Calculated properties

## (100) In2CuAsTe2 surface (I-4m2), slab thickness = 6.5 Å
GAM results
remark: doubtful: it includes the strain energy of another functional's geometry
surface energy: 0.3 J m⁻²

## PtSn2HfS8 (P3m1), neutral antisite Sn on the S sublattice (SnS) (site 7 of 8), relative to the pure elements, supercell of 36 atoms
rVV10 results
formation energy: 1.3 eV

## PtMnSeS3 (Pm)
DFT (LDA) results
remark: not the ground state
net magnetic moment μ: 0.5 μB per atom

## Zn3Zr (Pm-3m), neutral Zn vacancy (VZn), 32-atom supercell, Zr-rich conditions
hybrid DFT (HSE06) results
remark: doubtful: it includes the strain energy of another functional's geometry
formation energy: 1.4 eV

## ZnV2O6 (C2), Mg substituting for Zn, 1 in 4
hybrid DFT (HSE06) results
remark: doubtful: it includes the strain energy of another functional's geometry
substitution energy E_sub: -2.8 eV

## (11-20) GaMnInF6 surface (P312), slab thickness = 10.9 Å
r2SCAN+rVV10 results
net magnetic moment μ: 0.6 μB per atom

## NaCl-type magnesium telluride
vdW-DF-cx results
B_0: 49 GPa

## (110) NiCo2Fe2 surface (I4mm), slab thickness = 6.9 Å
BEEF-vdW results
remark: doubtful: it includes the strain energy of another functional's geometry
surface energy: 2.3 J m⁻²